Simulation summary

formula & symmetry & system & theory & remark & photoluminescence linewidth at 0 K for recombination of a conduction-band electron with the defect in charge state +1 [eV] \\
\hline
monoclinic HfO$_2$ & P2$_1$/c, monoclinic & $\mathrm{Hg_{Hf}}$ center, N↑ − N↓ equivalent to 1 μB at q = +1 and 0 μB at q = 0 & HISS & such values missed their lab check & 0.47 \\